Calculated properties

compound & symmetry & case & theory & remark & result \\
\hline
half-Heusler YAuSn & F-43m & (110) surface, 11.7 Å film & DFT (PBEsol) & - & surface energy 1.41 J m-2 \\
3R-NbS$_2$ & R3m, No. 160 & nanosheet, 1 monolayer & PBE+D3(BJ) & - & work function Φ 6.05 eV \\
Ba$_2$GeSi & Amm2, No. 38 & - & DFT (PBEsol) & - & average volume per atom 31.1 Å³/atom \\
α-quartz GeO2 & P3121 & N substituting for O, 16.7% N & optB88-vdW & - & net spin magnetisation per cell 1 μB; largest local magnetic moment (spin contribution) 0.779 μB \\
thortveitite-type Y$_2$Si$_2$O$_7$ & - & - & r2SCAN+D3(BJ) & - & theoretical maximum bandgap in the neighbourhood of the Fermi energy 5.389 eV; theoretical HOMO-LUMO energy gap ΔE$_{HL}$ 5.389 eV \\
Heusler Ru$_2$AlTi & Fm$\bar{3}$m, No. 225 & - & DFT (PBEsol) & doubtful & D(E) averaged from about 0.4 eV below to about 0.4 eV above E$_F$ 0.726 states/eV per atom \\
Ti$_5$W$_2$HfC$_8$ & C2/m, No. 12 & neutral vacancy on the Ti sublattice (site 3 of 3), 32-atom supercell, elemental reference states & PET-OMat-S (machine-learned potential) & - & ΔE$_f$ 7.53 eV \\
Ni$_2$LuB$_2$C & I4/mmm, No. 139 & Mn-on-Ni substitution, 1 of 10 replaced & DFT (PBE) & - & ΔE$_{sub}$ 0.12 eV \\